First-principles data

crystal & space group & method & density [g cm⁻³] & cohesive energy [eV atom⁻¹] & density of states at the Fermi level [per eV per atom] \\
\hline
La3FeN5 & I4/mcm, no. 140 & r²SCAN & 6.83 & 5.59 & 0.016 \\